Simulation summary

BEEF-vdW run on Sc₆ZnTe₂ in P6̄2m, hexagonal, (101̄0) face, film thickness 13.3 Å finished: electronic DOS in a window of about ±0.2 eV centered on the Fermi energy = 1.297 states/eV per atom